Calculated properties

At the OFR2 level, VNi5 (space group Cmmm) shows a density of states within about 0.2 eV of the Fermi level of 1.107 states/eV per atom.